Calculated properties

Q: What does r²SCAN+rVV10 give for K3BiTe3 (P213)?
A: The ρ is 4.34 g/cm3, the energy relative to the most stable decomposition products is -13 meV per atom and the cohesive energy Ec is 2.78 eV atom⁻¹.

Task: estimate the r²SCAN result for intermetallic Ti2NiOs (111) (Fm-3m, No. 225).
Answer: γ_surf 2.30 J/m^2